DFT results

According to r2SCAN, LaAlSi₂ (space group P3̄m1) has a ΔEf of -0.6 eV per atom.
At the RPBE level, the platinum (111) surface shows an energy of oxygen adsorption with the revised Perdew–Burke–Ernzerhof (RPBE) functional of 1.50 eV, a CO adsorption energy (RPBE) of -1.42 eV and an E_ads(O) − E_ads(CO) (RPBE) of 2.92 eV.